DFT results

compound, symmetry, system, functional, distance between Ag and its nearest neighbor O in the +4 charge state [Å], "Δr(Ag) from the lattice site, q = +4 [Å]", distance between Ag and its nearest neighbor O in the +3 charge state [Å], "Δr(Ag) from the lattice site, q = +3 [Å]", distance between Ag and its nearest neighbor O in the 0 charge state [Å], "Δr(Ag) from the lattice site, q = 0 [Å]"
rhombohedral Pb₂ZrTiO₆ (PZT 50/50), R3m, Zr-site Ag (AgZr), r²SCAN, 1.97, 0.16, 1.99, 0.30, 1.99, 0.15